Within PBEsol, the Ti-V-Mn-Zn compound Ti2VMn2Zn3 (space group #38) (biaxially strained by +2% in the (001) plane) (remark: doubtful) is found to have a density of states within about 0.2 eV of the Fermi level of 0.732 states/eV per atom, a spin polarisation near the Fermi level of 22.66 %, a largest spin moment on one atom of 2.307 μB, an energy relative to the unstrained cell of 2.803 meV/atom and a mean in-plane stress, positive in tension of 1.815 GPa.
tantalum tungsten molybdenum carbide (TaW2Mo2C5) (space group #187) (P-6m2-ordered, unlike-pair fraction 13%) was studied in LDA, where its density of states within about 0.4 eV of the Fermi level equals 0.295 states/eV per atom.